Simulation summary

LAK on r²SCAN geometries run on amorphous In-Ga-Zn oxide (In:Ga:Zn = 3:2:1), In atom (bonded to 5 O and 1 H; to 6 O without the defect; 2.02 Å from the defect) at an O vacancy holding one H (charge +1; as H on metal; the missing O was bonded to 1 In, 1 Ga and 1 Zn; nearest metals Ga at 1.8 Å, In at 2.1 Å, Zn at 2.3 Å, Ga at 3.1 Å and In at 3.7 Å) (remark: such values missed their lab check, which had only other elements; a learned potential made the glass) finished: quadrupole coupling C_Q of ¹¹⁵In = 182 MHz
HSE06 on r²SCAN geometries run on amorphous oxide of In and Zn in the atomic ratio 1:2, In atom (bonded to 6 O; 3.31 Å from the defect) at interstitial H (charge -1; as a hydroxyl; nearest metals Zn at 2.2 Å, In at 2.5 Å, Zn at 2.5 Å, Zn at 2.6 Å and Zn at 2.7 Å) (remark: such values missed their lab check, which had only other elements; a learned potential made the glass; it may ionize in a larger cell; metals trap two of the electrons, and in HSE06 such forms are almost never as stable as charge +1; includes a lasting rearrangement of the glass) finished: quadrupole coupling C_Q of ¹¹⁵In = -103 MHz
HSE06 on r²SCAN geometries run on amorphous In-Ga-Zn oxide (In:Ga:Zn = 2:1:1), In atom (bonded to 5 O; 3.52 Å from the defect) at an O vacancy holding one H (charge -1; as H on metal; the missing O was bonded to 3 In and 1 Zn; nearest metals Zn at 1.7 Å, In at 1.9 Å, In at 2.0 Å, In at 2.4 Å and Ga at 3.7 Å) (remark: such values missed their lab check, which had only other elements; a learned potential made the glass; it may ionize in a larger cell; metals trap two of the electrons, and in HSE06 such forms are almost never as stable as charge +1; the sign means little, as η is near 1) finished: quadrupole coupling C_Q of ¹¹⁵In = -143 MHz
HSE06 on r²SCAN geometries run on amorphous oxide with a metal composition of In:Ga:Zn = 1:4:1, In atom (bonded to 5 O; 3.27 Å from the defect) at an O vacancy holding one H (charge -1; as H on metal; the missing O was bonded to 3 Ga; nearest metals Ga at 1.6 Å, Ga at 1.7 Å, Ga at 2.1 Å, Ga at 3.4 Å and Ga at 3.5 Å) (remark: such values missed their lab check, which had only other elements; a learned potential made the glass; metals trap two of the electrons, and in HSE06 such forms are almost never as stable as charge +1) finished: quadrupole coupling C_Q of ¹¹⁵In = -325 MHz
DFT (r2SCAN) run on amorphous oxide with a metal composition of In:Ga:Zn = 5:1:6, In atom (bonded to 6 O; 3.99 Å from the defect) at an O vacancy (charge 0; the missing O was bonded to 3 In and 1 Zn; nearest metals Zn at 1.6 Å, In at 2.1 Å, In at 2.3 Å, In at 2.8 Å and In at 2.9 Å) (remark: such values missed their lab check, which had only other elements; a learned potential made the glass) finished: quadrupole coupling C_Q of ¹¹⁵In = 174 MHz, field-gradient asymmetry η = 0.33
HSE06 on r²SCAN geometries run on amorphous In-Ga oxide (In:Ga = 2:1), In atom (bonded to 6 O; 3.74 Å from the defect) at an O vacancy holding two H (charge 0; as two H on metals; the missing O was bonded to 2 In and 1 Ga; nearest metals Ga at 1.9 Å, In at 2.0 Å, In at 2.1 Å, In at 3.4 Å and In at 3.8 Å) (remark: such values missed their lab check, which had only other elements; a learned potential made the glass; the structure isn't a minimum in HSE06; includes a lasting rearrangement of the glass; the sign means little, as η is near 1) finished: quadrupole coupling C_Q of ¹¹⁵In = 304 MHz
LAK on r²SCAN geometries run on amorphous oxide of In and Zn in the atomic ratio 1:5, In atom (bonded to 5 O; 2.44 Å from the defect) at an O vacancy (charge +2; the missing O was bonded to 2 In and 2 Zn; nearest metals Zn at 2.0 Å, In at 2.4 Å, Zn at 2.6 Å, In at 2.9 Å and Zn at 3.3 Å) (remark: such values missed their lab check, which had only other elements; a learned potential made the glass; the sign means little, as η is near 1) finished: quadrupole coupling C_Q of ¹¹⁵In = -275 MHz
DFT (r2SCAN) run on amorphous oxide of In and Ga in the atomic ratio 1:1, In atom (bonded to 5 O; 3.64 Å from the defect) at an O vacancy (charge +2; the missing O was bonded to 3 In and 1 Ga; nearest metals In at 2.0 Å, In at 2.1 Å, Ga at 2.3 Å, In at 2.5 Å and Ga at 3.3 Å) (remark: such values missed their lab check, which had only other elements; a learned potential made the glass) finished: quadrupole coupling C_Q of ¹¹⁵In = -173 MHz, field-gradient asymmetry η = 0.33
HSE06 on r²SCAN geometries run on amorphous In-Ga-Zn oxide (In:Ga:Zn = 10:1:1), In atom (bonded to 5 O; 3.16 Å from the defect) at an O vacancy holding one H (charge -1; as H on metal; the missing O was bonded to 4 In; nearest metals In at 2.0 Å, In at 2.5 Å, In at 2.5 Å, Ga at 2.7 Å and In at 3.2 Å) (remark: such values missed their lab check, which had only other elements; a learned potential made the glass; it may ionize in a larger cell; metals trap two of the electrons, and in HSE06 such forms are almost never as stable as charge +1; includes a lasting rearrangement of the glass) finished: quadrupole coupling C_Q of ¹¹⁵In = 339 MHz
LAK on r²SCAN geometries run on amorphous oxide of In and Zn in the atomic ratio 5:1, In atom (bonded to 5 O at 2.09 to 2.16 Å) (the lower in coupling of 2 such), defect-free, quenched sample 4 (remark: such values missed their lab check, which had only other elements; a learned potential made the glass) finished: quadrupole coupling C_Q of ¹¹⁵In = -184 MHz
HSE06 on r²SCAN geometries run on amorphous oxide with a metal composition of In:Ga:Zn = 2:1:2, In atom (with a share of the trapped electrons; neighbours O at 2.10, 2.24, 2.28 and 2.46 Å; nearest metal Ga at 2.62 Å; 2.2 Å from the defect) at an O vacancy holding one H (charge -1; as H on metal; the missing O was bonded to 3 In and 1 Ga; nearest metals Ga at 1.8 Å, In at 2.2 Å, In at 2.4 Å, In at 2.5 Å and Ga at 3.4 Å) (remark: such values missed their lab check, which had only other elements; a learned potential made the glass; it may ionize in a larger cell; metals trap two of the electrons, and in HSE06 such forms are almost never as stable as charge +1) finished: quadrupole coupling C_Q of ¹¹⁵In = -438 MHz, field-gradient asymmetry η = 0.31
LAK on r²SCAN geometries run on amorphous oxide with a metal composition of In:Ga:Zn = 2:1:3, In atom (bonded to 5 O and 1 H; to 6 O without the defect; 2.36 Å from the defect) at an O vacancy holding two H (charge +2; as one H on metal and a hydroxyl; the missing O was bonded to 3 In and 1 Zn; nearest metals In at 2.0 Å, Zn at 2.3 Å, In at 2.4 Å, In at 2.8 Å and Zn at 2.8 Å) (remark: such values missed their lab check, which had only other elements; a learned potential made the glass) finished: quadrupole coupling C_Q of ¹¹⁵In = 157 MHz
DFT (r2SCAN) run on amorphous oxide with a metal composition of In:Ga:Zn = 1:2:1, In atom (bonded to 6 O; 2.70 Å from the defect) at interstitial H (charge +1; as a hydroxyl; nearest metals Ga at 2.3 Å, Ga at 2.6 Å, In at 2.7 Å, Ga at 2.8 Å and In at 3.0 Å) (remark: such values missed their lab check, which had only other elements; a learned potential made the glass) finished: quadrupole coupling C_Q of ¹¹⁵In = 218 MHz, field-gradient asymmetry η = 0.47
LAK on r²SCAN geometries run on amorphous oxide of In and Ga in the atomic ratio 3:1, In atom (neighbours O at 2.11, 2.13, 2.20, 2.30 and 2.38 Å; H at 1.81 Å; nearest metal In at 3.22 Å; 1.81 Å from the defect) at an O vacancy holding two H (charge 0; as two H on metals; the missing O was bonded to 4 In; nearest metals In at 2.2 Å, In at 2.2 Å, In at 2.2 Å, In at 2.4 Å and In at 3.7 Å) (remark: such values missed their lab check, which had only other elements; a learned potential made the glass) finished: quadrupole coupling C_Q of ¹¹⁵In = -241 MHz, field-gradient asymmetry η = 0.15
HSE06 on r²SCAN geometries run on amorphous oxide of In and Zn in the atomic ratio 2:1, In atom (bonded to 5 O and 1 H; to 6 O without the defect; 1.99 Å from the defect) at an O vacancy holding one H (charge +1; as H on metal; the missing O was bonded to 4 In; nearest metals In at 1.9 Å, In at 2.1 Å, In at 2.4 Å, In at 2.6 Å and In at 3.3 Å) (remark: such values missed their lab check, which had only other elements; a learned potential made the glass) finished: quadrupole coupling C_Q of ¹¹⁵In = -183 MHz
LAK on r²SCAN geometries run on amorphous oxide with a metal composition of In:Ga:Zn = 3:1:1, In atom (bonded to 6 O; to 5 O without the defect; 3.44 Å from the defect) at interstitial H (charge -1; as a hydroxyl; nearest metals In at 2.6 Å, Zn at 2.8 Å, In at 2.8 Å, In at 2.9 Å and In at 3.0 Å) (remark: such values missed their lab check, which had only other elements; a learned potential made the glass; it may ionize in a larger cell; metals trap two of the electrons, and in HSE06 such forms are almost never as stable as charge +1; includes a lasting rearrangement of the glass) finished: quadrupole coupling C_Q of ¹¹⁵In = -191 MHz